The reaction O-H* + Mn(iPr-amd)2 → O-Mn(iPr-amd)* + HiPr-amd (Mn(iPr-amd)2 = bis(N,N'-diisopropylacetamidinato)manganese) at a full inhibitor layer of (dimethylamino)trimethylsilane (bound by SiMe3(NMe2) + H* → SiC3H9* + C2H7N; 0.7 per nm²) on methylated amorphous SiO2 (a model of SiOCH), with 2.8 Si-CH3 and 1.4 OH per nm² (1.45 nm² cell, gas at 10 Pa) was studied in transition-state theory on rev-vdW-DF2//r2SCAN+rVV10 (remark: not checked against measurements; from a constrained structure, not a true saddle; one patch of a glass that a learned potential made; the product can fall back, so it assumes a further step that takes 1 s; the slab may have a lower form; with estimated vibrations), where its base-10 logarithm of the per-site net rate in s⁻¹ at 150 °C, assuming no competing reactions equals -1.6, its base-10 logarithm of the per-site net rate in s⁻¹ at 250 °C, assuming no competing reactions equals -2.6 and its base-10 logarithm of the per-site net rate in s⁻¹ at 350 °C, assuming no competing reactions equals -3.2.

Trimethylgallium adsorbed on a full inhibitor layer of aniline (bound by aniline → C6H6N* + ½ H2; 4.5 per nm²) on pristine (100) surface of TiN (1.78 nm² cell) was studied in transition-state theory on optB88-vdW//r2SCAN+rVV10 (remark: not checked against measurements; with estimated vibrations), where its activation energy for molecular desorption from the Arrhenius equation at 250 °C equals 0.44 eV, its log10 of the rate constant for non-dissociative desorption in s⁻¹ at 150 °C equals 10.9, its log10 of the rate constant for non-dissociative desorption in s⁻¹ at 250 °C equals 11.9 and its log10 of the rate constant for non-dissociative desorption in s⁻¹ at 350 °C equals 12.6.

The reaction HfCp(NMe2)3 → C11H22HfN3* + H* (by C-H scission; HfCp(NMe2)3 = (cyclopentadienyl)tris(dimethylamido)hafnium) at a full inhibitor layer of butyl(dimethylamino)dimethylsilane (bound by SiMe2(nBu)(NMe2) → SiC8H20N* + ½ H2; 1.9 per nm²), less one molecule per cell, on bare ruthenium(0001) (1.57 nm² cell) was studied in r2SCAN+rVV10 (remark: an unconfirmed saddle; the inhibitors move aside, over an unknown barrier), where its reacting C-H distance at the transition state equals 1.42 Å, its reacting H-Ru distance at the transition state equals 1.68 Å and its reacting C-Ru distance at the transition state equals 2.54 Å.

The reaction [C2H3O2]* + HfCpCl3 → Cl* + [C2H3O2]Hf(C5H5)Cl2* (HfCpCl3 = trichloro(cyclopentadienyl)hafnium) at a full inhibitor layer of acetic acid (bound by AcOH + OH* → C2H3O2* + H2O; 6.7 per nm²), less one molecule per cell, on amorphous HfO2 surface with an OH density of 6.7 nm⁻² (1.19 nm² cell, gas at 10 Pa) was studied in transition-state theory on r2SCAN+rVV10 (remark: not checked against measurements; an unconfirmed saddle; one patch of a glass that a learned potential made; other bonds change too; with estimated vibrations), where its log10 of the attempt frequency for reaction from the adsorbed state in s⁻¹ at 250 °C equals 13.1 and its log k (base 10, k in s⁻¹) for the surface reaction from the adsorbed state at 250 °C equals 1.0.

The reaction MoF6 → MoF5* + F* at a full inhibitor layer of ethanol (bound by EtOH → C2H5O* + ½ H2; 6.7 per nm²) on bare tungsten(110) (1.48 nm² cell, gas at 10 Pa) was studied in transition-state theory on r2SCAN+rVV10 (remark: not checked against measurements; from a constrained structure, not a true saddle; the rate leaves out the wait in a deeper state, so may be far too fast; the top may be a constrained point on the way into the layer; with estimated vibrations), where its log10 of the rate constant of the reverse reaction in s⁻¹ at 400 °C equals -1.4 and its log10 γ (γ = reaction probability per collision) at 400 °C equals 0.0.